Computed values

crystal, symmetry, case, functional, remark, result
RuAl, Pm-3m, "Re migration by the vacancy mechanism, starting from Re on Ru's site and a vacancy of Ru, whose lowest pair has Re moved to Al's site", r2SCAN, -, "Q_B(Re, TS) from Bader charge analysis -1.53 e; Re magnetic moment at the saddle point 0 μ_B; transition-state relaxation volume 4.5 Å3; minimum Re-Al distance at the transition state 2.56 Å; minimum Re-Ru distance at the transition state 2.60 Å"
Re on Ru's site in amorphous Ru80P20, -, mean over sites, r2SCAN, a learned potential made the glass, net atomic charge of Re from Bader analysis 0.41 e; Bader atomic volume of Re 14.6 Å3; on-site magnetic moment of Re 0 μ_B; minimum interatomic distance to Re 2.46 Å
AlRh, Pm-3m, rhenium substitutional on aluminum (ReAl), r2SCAN, -, q_Bader(Re) 0.19 e; atomic magnetic moment of rhenium 1.58 μ_B; relaxation volume ΔV_rel 5.5 Å3; closest Re-Rh contact 2.62 Å; closest Re-Al contact 2.96 Å